Computed values

* the reaction RuCl2(CO)3* → RuCl2(CO)2* + CO* on Ru(0001) precovered with 23.6 B per nm², 1.02 nm² cell: r2SCAN+rVV10//rev-vdW-DF2 (remark: the same calculation in rev-vdW-DF2 missed its lab check on clean surfaces' barriers; the layer has a lower arrangement that the search missed; the barrier may be too high, as the path starts above the reactants' lowest state; the saddle has no imaginary mode on a rigid slab; the search may have missed a lower arrangement of the layer; a lower path, on which other bonds change too, may exist) Ea,app (from the gas-phase reactant) -2.16 eV, transition-state energy relative to that on the clean surface, both referenced to the gas phase 3.06 eV